orthorhombic BaRu2Ge2 (100) surface [#70], 7.9 Å slab; AM05; calculated energy band gap 0.00 eV
monoclinic V5Mo [#12]; optB86b-vdW; calculated energy band gap 0.00 eV
rhombohedral KTlCl2 [#160]; DFT-LDA; calculated energy band gap 3.58 eV
rhombohedral In5N2As2Sb (11-20) surface [#160], 8.0 Å slab; hybrid DFT (HSE06); calculated energy band gap 0.46 eV
hexagonal MnCuGa (11-20) surface [#194], 8.2 Å slab; PBEsol+DMFT; calculated energy band gap 0.00 eV
BaMoO4 [P21/m], (001) surface, 22.4 Å film; hybrid DFT (HSE06); calculated energy band gap 5.67 eV; vs experiment: bulk BaMoO4 (scheelite, I41/a): optical gap = 4.47 eV (powder, ball-milled 30 min at 850 rpm, crystallite size 27 nm, UV-Vis absorption)
monoclinic Cd2ZnWO6 [#14]; HSE12; calculated energy band gap 4.44 eV
orthorhombic LaAlGe2 (001) surface [#63], 4.7 Å slab; DFT (PBEsol); calculated energy band gap 0.00 eV
orthorhombic NbNiGe (100) surface [#62], 6.2 Å slab; hybrid DFT (HSE06); calculated energy band gap 0.00 eV
ScCo2 [P63/mmc], (10-10) surface, 8.2 Å film; hybrid DFT (HSE06); calculated energy band gap 0.00 eV; vs experiment: bulk ScCo2 (MgCu2 type, Fd-3m): band gap = 0 eV (a metal, no gap)
cubic RuPtP (110) surface [#216], 15.7 Å slab; hybrid DFT (HSE06); calculated energy band gap 0.00 eV
rhombohedral Ga4BAs4Sb (11-20) surface [#160], 5.9 Å slab; HISS; calculated energy band gap 0.90 eV
TiTa2Ru4Al, (110)-oriented film, ~9 Å thick; hybrid DFT (HSE06); calculated energy band gap 0.00 eV
Zr3Ir2PdAl3, (10-10)-oriented film, slab thickness of about 12 Å, indexed in the ordered cell, Zr atoms nearest the surface replaced with Ti; hybrid DFT (HSE06); calculated energy band gap 0.00 eV
Sr2Ni3, (100) film, about 8 Å thick, with Eu for the outermost Sr; hybrid DFT (HSE06); calculated energy band gap 0.00 eV
monoclinic MgPb4Se5 [#12]; DFT (r2SCAN); calculated energy band gap 0.89 eV